Computed values

Q: What does r2SCAN+U give for β-Li3TiF6?
A: The cell volume per atom is 10.4 Å³ per atom.

Task: estimate the r2SCAN result for LaCuBN (P4/nmm).
Answer: cell volume per atom 13.6 Å³ per atom

Task: estimate the r2SCAN+rVV10 result for K2SnS3 (P-1).
Answer: cell volume per atom 29.2 Å³ per atom

Task: estimate the r2SCAN result for BaSi6ON8 (Imm2).
Answer: cell volume per atom 11.9 Å³ per atom

Q: What does r2SCAN give for the strontium tin germanide Sr2SnGe2 (P4/mbm)?
A: The cell volume per atom is 27.8 Å³ per atom.

Task: estimate the r2SCAN result for the strontium zinc ruthenium oxide Sr2ZnRuO6 (P2_1/c).
Answer: cell volume per atom 12.2 Å³ per atom

Task: estimate the r2SCAN+rVV10 result for the scandium bismuth antimonide Sc3Bi2Sb (Immm).
Answer: cell volume per atom 26.2 Å³ per atom

Task: estimate the r2SCAN+rVV10 result for the rubidium lanthanum hafnium sulfide Rb3La3HfS8 (R-3m).
Answer: cell volume per atom 30.8 Å³ per atom

Q: What does r2SCAN give for the yttrium hafnium zirconium nitride YHf2Zr3N6 (C2/m)?
A: The cell volume per atom is 12.2 Å³ per atom.

Q: What does r2SCAN give for the magnesium titanium hydride Mg7TiH16 (Fm-3m)?
A: The cell volume per atom is 8.5 Å³ per atom.

Task: estimate the r2SCAN result for the Mg-Pt-Ag-Zn compound MgPtAgZn (F-43m).
Answer: cell volume per atom 15.5 Å³ per atom

Q: What does r2SCAN give for the lanthanum scandium sulfide LaSc3S6 (P2_1/m)?
A: The cell volume per atom is 21.2 Å³ per atom.